Q: What does PET-OMat-S (machine-learned potential) give for the (110) surface plane of RbAg₃Te₂ (C2/m, #12) (13.0 Å slab)?
A: The surface energy γ is 0.19 J/m².